First-principles data

Within r2SCAN+rVV10, MgSiO5C (space group P1) is found to have an average volume per atom of 10.9 Å³ per atom.
Ti2GeO2 (space group Cmcm) was studied in r2SCAN, where its E_form equals -2.10 eV/atom.
Within r2SCAN+rVV10, a (114)-oriented GaGe2As surface (space group I-42d) is found to have a surface energy γ of 0.93 J/m2.
Mn3Ni2MgO8 (space group P2/m) was studied in r2SCAN+U, where its maximum local magnetic moment equals 4.18 Bohr magnetons, its saturation magnetization equals 0.08 T and its min(E_non-FM) − EFM equals -45.9 meV per magnetic atom.
In experiments on MoGe2 (phase not stated), the band gap is 0 eV (metallic, no gap). β-MoGe2 (space group I4/mmm) (no spin) was studied in r2SCAN+rVV10, where its computed bandgap equals 0.00 eV.
Within r2SCAN, Mo4Hf4N3 (space group P4/mmm) is found to have a magnetic moment of 0.00 μB/atom.
WZn2O5 (space group C2221) was studied in r2SCAN, where its E_form equals -1.94 eV/atom.
Within r2SCAN, Ir9Te2 (space group P-31m) (no spin) is found to have an average volume per atom of 22.1 Å³ per atom.